First-principles data

CrB-type YSi was studied in r²SCAN, where its volume equals 22 Å³ per atom.

Within r²SCAN+rVV10, Pd5InAs in P4/mmm is found to have an energy of formation of -0.5 eV per atom.

Ti2Rh6B in Fm-3m was studied in r²SCAN, where its shear modulus equals 122 GPa and its Young's modulus equals 314 GPa.

The (0 1 0) face of InO(OH) in Pmn21 was studied in r²SCAN+rVV10, where its surface energy equals 1.1 J/m².